Compound & Space group & Case & Theory & Remark & Result & experimental value \\
\hline
WAlC$_{2}$ & P3m1 & - & r2SCAN & - & lattice parameter a 3.308 Å; unit-cell parameter c 5.318 Å; crystallographic density D$_{x}$ 7.737 g/cm3; mean distance to the closest neighbouring atom 1.974 Å & - \\
YAl2 & Fd-3m & - & PBE & - & lowest ω$_{opt}$(Γ) (< 0 if imaginary) 154.5 cm-1 & - \\
NbMo$_{3}$N$_{4}$ & P$\bar{6}$m2 & - & r2SCAN & without LO-TO splitting & maximum zone-center phonon frequency (no LO-TO splitting) 616 cm-1 & - \\
tetragonal CsAuI$_{3}$ perovskite & - & - & r2SCAN+D4 & - & directionally averaged hole effective mass (harmonic mean) 0.147 m_0 & - \\
InAlP$_{2}$ & P$\bar{4}$m2 & - & GFN1-xTB (tight binding) & - & V/N 24 Å³/atom & - \\
Ta$_{2}$VCN$_{2}$ & P3m1 & on the lattice of Ta2NbCN2 & PBEsol & - & ab-plane electron-phonon resistivity at room temperature 21.50 μΩ·cm; ρ$_{c}$ (phonon-limited, 300 K) 262.9 μΩ·cm; electron-phonon interaction constant lambda 0.340; electronic mean free path ℓ at room temperature 4.436 nm & - \\
fcc calcium metal & Fm$\bar{3}$m & - & PBE & - & θ$_{D}$ from the mean sound velocity 225.0 K & Debye temperature = 230 K (fcc, 298 K, calorimetric) \\
Al$_{2}$PSb & P$\bar{4}$m2 & +2.4% uniaxial strain along [110] & GLLB-SC & - & computed energy gap 1.3 eV & - \\